Within ωB97X-D3(BJ), the gas-phase silylation Mo(CH2CHCH2)Cp(CO)2 + Si2H6 → Mo(SiH3)Cp(CO)2 + SiH3CH2CHCH2 (remark: an atom bridges the metal and another atom in the product) is found to have a d(Mo–Si) of the new bond in the first product of 2.31 Å, a first-product Mayer bond order for the newly created Mo–Si bond of 1.09 and a Hirshfeld charge of Mo in the first product of 0.25 e.